Computed values

With HSE06 on r²SCAN geometries, we obtain for a Zn atom (bonded to 4 O; 3.99 Å from the defect) at an O vacancy holding one H (charge +1; as H on metal; the missing O was bonded to 3 In and 1 Zn; nearest metals In at 2.0 Å, In at 2.4 Å, In at 2.5 Å, Zn at 2.9 Å and In at 3.4 Å) in amorphous In-Ga-Zn oxide (In:Ga:Zn = 5:1:3) (remark: such values missed their lab check; a learned potential made the glass; the structure isn't a minimum in HSE06; the sign means little, as η is near 1) a ⁶⁷Zn quadrupole coupling constant (C_Q) of 21.8 MHz.

Calculations on a Zn atom (bonded to 4 O at 1.93 to 2.02 Å) in a-In–Ga–Zn–O with cation ratio In:Ga:Zn = 1:1:4 (melt-quench model no. 1, without defects) with r2SCAN (remark: such values missed their lab check; a learned potential made the glass) yield a ⁶⁷Zn quadrupole coupling constant (C_Q) of 21.4 MHz and a ηQ of 0.84.

With r2SCAN, we obtain for a Zn atom (bonded to 4 O and 1 H; to 4 O without the defect; 1.92 Å from the defect) at interstitial H (charge -1; as H on metal; nearest metals Zn at 1.6 Å, Zn at 1.9 Å, In at 2.5 Å, Zn at 2.7 Å and In at 2.8 Å) in amorphous phase of InGaZnO4 (3 K/ps quench) (remark: such values missed their lab check; a learned potential made the glass; usually not the lowest form at this charge; includes a lasting rearrangement of the glass; the sign means little, as η is near 1) a ⁶⁷Zn quadrupole coupling constant (C_Q) of -11.2 MHz and a ηQ of 0.93.

With LAK on r²SCAN geometries, we obtain for a Zn atom (bonded to 4 O; 3.82 Å from the defect) at an O vacancy holding one H (charge +1; as H on metal; the missing O was bonded to 1 In and 3 Zn; nearest metals Zn at 1.8 Å, In at 2.1 Å, Zn at 2.3 Å, Zn at 2.5 Å and Zn at 3.6 Å) in a-In–Ga–Zn–O with cation ratio In:Ga:Zn = 1:1:2 (remark: such values missed their lab check; a learned potential made the glass) a ⁶⁷Zn quadrupole coupling constant (C_Q) of 26.3 MHz.

Calculations on a Zn atom (bonded to 4 O; 3.74 Å from the defect) at interstitial H (charge -1; as a hydroxyl; nearest metals Zn at 2.4 Å, Zn at 2.4 Å, Zn at 2.6 Å, Zn at 2.6 Å and Zn at 2.7 Å) in amorphous Ga-Zn-O with Ga:Zn = 1:5 with r2SCAN (remark: such values missed their lab check; a learned potential made the glass; metals trap two of the electrons, and in HSE06 such forms are almost never as stable as charge +1; includes a lasting rearrangement of the glass; the sign means little, as η is near 1) yield a ⁶⁷Zn quadrupole coupling constant (C_Q) of -22.5 MHz and a ηQ of 0.91.

Calculations on a Zn atom (bonded to 4 O; 3.78 Å from the defect) at interstitial H (charge -1; as a hydroxyl; nearest metals Zn at 2.3 Å, Zn at 2.4 Å, Ga at 2.5 Å, Ga at 2.6 Å and In at 2.6 Å) in a-In–Ga–Zn–O with cation ratio In:Ga:Zn = 3:1:1 with LAK on r²SCAN geometries (remark: such values missed their lab check; a learned potential made the glass; it may ionize in a larger cell; metals trap two of the electrons, and in HSE06 such forms are almost never as stable as charge +1) yield a ⁶⁷Zn quadrupole coupling constant (C_Q) of 9.5 MHz.

Calculations on a Zn atom (bonded to 4 O; to 5 O without the defect; 2.18 Å from the defect) at an O vacancy holding two H (charge +2; as one H on metal and a hydroxyl; the missing O was bonded to 1 In and 3 Zn; nearest metals Zn at 1.7 Å, Zn at 2.2 Å, Zn at 2.2 Å, In at 2.5 Å and Zn at 3.0 Å) in a-In–Ga–Zn–O with cation ratio In:Ga:Zn = 2:1:3 with LAK on r²SCAN geometries (remark: such values missed their lab check; a learned potential made the glass) yield a ⁶⁷Zn quadrupole coupling constant (C_Q) of -18.5 MHz.

Calculations on a Zn atom (bonded to 4 O at 1.94 to 2.02 Å) in amorphous In-Ga-Zn oxide (In:Ga:Zn = 1:3:2) (defect-free, quenched sample 4) with LAK on r²SCAN geometries (remark: such values missed their lab check; a learned potential made the glass; the sign means little, as η is near 1) yield a ⁶⁷Zn quadrupole coupling constant (C_Q) of -14.3 MHz.

With r2SCAN, we obtain for a Zn atom (bonded to 4 O; 2.88 Å from the defect) at interstitial H (charge +1; as a hydroxyl; nearest metals In at 2.6 Å, In at 2.7 Å, In at 2.7 Å, Zn at 2.9 Å and Ga at 3.0 Å) in amorphous In-Ga-Zn oxide (In:Ga:Zn = 3:1:2) (remark: such values missed their lab check; a learned potential made the glass; the structure isn't a minimum in HSE06) a ⁶⁷Zn quadrupole coupling constant (C_Q) of 22.1 MHz and a ηQ of 0.70.

With LAK on r²SCAN geometries, we obtain for a Zn atom (bonded to 4 O at 1.93 to 1.99 Å) in amorphous In-Zn oxide (In:Zn = 1:5) (defect-free, quenched sample 1) (remark: such values missed their lab check; a learned potential made the glass) a ⁶⁷Zn quadrupole coupling constant (C_Q) of 15.3 MHz.

With HSE06 on r²SCAN geometries, we obtain for a Zn atom (bonded to 4 O; 3.44 Å from the defect) at an O vacancy (charge +2; the missing O was bonded to 2 In and 2 Zn; nearest metals In at 2.1 Å, Zn at 2.6 Å, Zn at 2.6 Å, In at 2.7 Å and Zn at 3.2 Å) in amorphous In-Zn-O with In:Zn = 1:3 (remark: such values missed their lab check; a learned potential made the glass; includes a lasting rearrangement of the glass) a ⁶⁷Zn quadrupole coupling constant (C_Q) of -19.5 MHz.

With LAK on r²SCAN geometries, we obtain for a Zn atom (bonded to 4 O at 1.90 to 2.10 Å) in amorphous In-Zn-O with In:Zn = 1:2 (melt-quench model no. 2, without defects) (remark: such values missed their lab check; a learned potential made the glass) a ⁶⁷Zn quadrupole coupling constant (C_Q) of -18.0 MHz.

Calculations on a Zn atom (bonded to 6 O; to 4 O without the defect; 3.45 Å from the defect) at an O vacancy (charge 0; the missing O was bonded to 1 In and 2 Ga; nearest metals In at 1.1 Å, Ga at 1.5 Å, Ga at 3.2 Å, Ga at 3.3 Å and Ga at 3.4 Å) in a-In–Ga–Zn–O with cation ratio In:Ga:Zn = 1:4:1 with LAK on r²SCAN geometries (remark: such values missed their lab check; a learned potential made the glass; includes a lasting rearrangement of the glass) yield a ⁶⁷Zn quadrupole coupling constant (C_Q) of 18.9 MHz.

With r2SCAN, we obtain for a Zn atom (bonded to 5 O at 1.93 to 2.23 Å) in a-In–Ga–Zn–O with cation ratio In:Ga:Zn = 2:1:2 (melt-quench model no. 3, without defects) (remark: such values missed their lab check; a learned potential made the glass) a ⁶⁷Zn quadrupole coupling constant (C_Q) of 35.6 MHz and a ηQ of 0.38.

Calculations on a Zn atom (bonded to 4 O; 3.37 Å from the defect) at interstitial H (charge -1; as a hydroxyl; nearest metals Zn at 2.4 Å, In at 2.6 Å, In at 2.8 Å, In at 2.9 Å and In at 3.1 Å) in a-In–Ga–Zn–O with cation ratio In:Ga:Zn = 5:1:6 with HSE06 on r²SCAN geometries (remark: such values missed their lab check; a learned potential made the glass; metals trap two of the electrons, and in HSE06 such forms are almost never as stable as charge +1; includes a lasting rearrangement of the glass) yield a ⁶⁷Zn quadrupole coupling constant (C_Q) of 22.1 MHz.

With r2SCAN, we obtain for a Zn atom (bonded to 4 O; 3.73 Å from the defect) at interstitial H (charge -1; as a hydroxyl; nearest metals Ga at 2.3 Å, Ga at 2.4 Å, Ga at 2.5 Å, In at 2.5 Å and In at 2.8 Å) in a-In–Ga–Zn–O with cation ratio In:Ga:Zn = 2:3:1 (remark: such values missed their lab check; a learned potential made the glass; it may ionize in a larger cell; metals trap two of the electrons, and in HSE06 such forms are almost never as stable as charge +1) a ⁶⁷Zn quadrupole coupling constant (C_Q) of -23.6 MHz and a ηQ of 0.47.

With r2SCAN, we obtain for a Zn atom (bonded to 4 O at 1.96 to 2.05 Å) in a-In–Ga–Zn–O with cation ratio In:Ga:Zn = 1:3:6 (melt-quench model no. 1, without defects) (remark: such values missed their lab check; a learned potential made the glass) a ⁶⁷Zn quadrupole coupling constant (C_Q) of -18.4 MHz and a ηQ of 0.38.

With LAK on r²SCAN geometries, we obtain for a Zn atom (bonded to 4 O at 1.89 to 2.02 Å) in a-In–Ga–Zn–O with cation ratio In:Ga:Zn = 2:1:1 (melt-quench model no. 5, without defects) (remark: such values missed their lab check; a learned potential made the glass) a ⁶⁷Zn quadrupole coupling constant (C_Q) of 17.7 MHz.

Calculations on a Zn atom (bonded to 3 O; to 4 O without the defect; 2.61 Å from the defect) at an O vacancy (charge +2; the missing O was bonded to 2 In and 2 Zn; nearest metals Zn at 2.3 Å, In at 2.5 Å, Zn at 2.6 Å, In at 3.1 Å and In at 3.3 Å) in a-In–Ga–Zn–O with cation ratio In:Ga:Zn = 4:2:3 with LAK on r²SCAN geometries (remark: such values missed their lab check; a learned potential made the glass) yield a ⁶⁷Zn quadrupole coupling constant (C_Q) of 56.1 MHz.

Calculations on a Zn atom (bonded to 4 O at 1.94 to 2.18 Å) in amorphous Ga-Zn-O with Ga:Zn = 1:1 (melt-quench model no. 2, without defects) with r²SCAN with semicore states (remark: such values missed their lab check; a learned potential made the glass) yield a ⁶⁷Zn quadrupole coupling constant (C_Q) of 25.4 MHz.

Calculations on a Zn atom (bonded to 5 O at 1.88 to 2.42 Å) in amorphous Ga-Zn-O with Ga:Zn = 1:2 (melt-quench model no. 1, without defects) with r²SCAN with semicore states (remark: such values missed their lab check; a learned potential made the glass) yield a ⁶⁷Zn quadrupole coupling constant (C_Q) of -33.4 MHz.

With LAK on r²SCAN geometries, we obtain for a Zn atom (bonded to 4 O; 3.80 Å from the defect) at interstitial H (charge -1; as a hydroxyl; nearest metals In at 2.5 Å, In at 2.6 Å, In at 2.8 Å, In at 2.8 Å and Zn at 3.4 Å) in a-In–Ga–Zn–O with cation ratio In:Ga:Zn = 10:1:1 (remark: such values missed their lab check; a learned potential made the glass; it may ionize in a larger cell; metals trap two of the electrons, and in HSE06 such forms are almost never as stable as charge +1) a ⁶⁷Zn quadrupole coupling constant (C_Q) of -24.4 MHz.